{"formula": "F|Ge2|F with 15×10¹² electrons per cm²", "xc": "Quantum ESPRESSO (PBE, charged gate)", "band gap change due to the Stark effect [meV]": -9}
{"formula": "YNiBC (111) surface", "sg": "P4/nmm", "case": "no spin", "xc": "r²SCAN", "surface energy per unit area [J/m^2]": 1.6}
{"formula": "niobium-doped WSe₂ with a dopant concentration of 10^20.6 cm⁻³, grown at 800 °C and anion share 0.3", "xc": "Our DFT code (r2SCAN)", "remark": "an upper limit", "log10 of the compensating charge concentration in cm⁻³": 12}
{"formula": "NaMg₅O₅F", "sg": "P4/mmm", "xc": "r²SCAN", "computed band gap [eV]": 5.3}
{"formula": "Ba₅Cd₄Zn₆O₁₅", "sg": "C2/m", "xc": "LDA", "shallow-donor binding energy in the hydrogenic effective-mass approximation [meV]": 2.65, "donor Bohr radius [Å]": 63.3, "static permittivity ε_s in the screened Coulomb potential of a point charge": 44.8}
{"formula": "25% MoS₂-alloyed WS₂:Nb (N_Nb = 10^20.5 cm⁻³, T_growth = 1100 °C, anion share = 0.92)", "xc": "Our DFT code (r2SCAN)", "log10 of the p-type carrier density in 1/cm³": 20.50, "thermal ionisation energy of the acceptor [eV]": 0.107, "supersaturation (μ − μ_sat) [eV]": -0.254}
{"formula": "KNi12B6", "sg": "R-3m", "case": "(02-21) surface, no spin", "xc": "r²SCAN", "surface energy per unit area [J/m^2]": 1.9}
{"formula": "Bi₂B₈O₁₅", "sg": "P1̄", "xc": "r²SCAN", "mass per unit volume [g/cm^3]": 4.11, "formation energy with respect to competing phases [meV per atom]": 10, "E_coh [eV atom⁻¹]": 6.21}